[r²SCAN] InGaZnO4 in the amorphous phase, Ga atom (bonded to 4 O; 3.26 Å from the defect) at an O vacancy holding two H (charge 0; as two H on metals; the missing O was bonded to 2 In and 1 Zn; nearest metals In at 2.0 Å, In at 2.4 Å, Zn at 3.2 Å, Ga at 3.3 Å and Ga at 3.6 Å) (remark: such values missed their lab check; a learned potential made the glass): quadrupole coupling C_Q of ⁷¹Ga = 24.9 MHz, field-gradient asymmetry η = 0.71